- WS2 (P63/mmc), 2H polytype, in tension along [10-10], other stresses relaxed: r²SCAN+rVV10 effective elastic modulus of the slowest sound wave at tensile strain ε = 22.5% 5.4 GPa
- MgAl2O4 (Fd-3m), spinel structure, in tension along [100], other stresses relaxed: DFT-r2SCAN effective elastic modulus of the slowest sound wave at tensile strain ε = 12.5% 29.4 GPa, effective elastic modulus of the slowest sound wave at tensile strain ε = 15% 25.0 GPa